Calculated properties

Compound, Space group, Case, Method, Remark, Result
HfO2, Pca21, F on O's site next to Y on Hf's site, PBE0, -, "binding energy of the complex ((F_{O}–Y_{Hf})^• from F_{O}^• + Y_{Hf}^×, > 0 is attractive) 0.28 eV; binding energy of the complex ((F_{O}–Y_{Hf})^× from F_{O}^• + Y_{Hf}′, > 0 is attractive) 0.43 eV"
monoclinic zirconia, -, Cl–N complex (Cl_{O}–N_{O}), DFT (r2SCAN), the host may rearrange around Cl_O–N_O(+2), "binding energy of the complex ((Cl_{O}–N_{O})^•• from Cl_{O}^• + N_{O}^•, > 0 is attractive) 0.52 eV"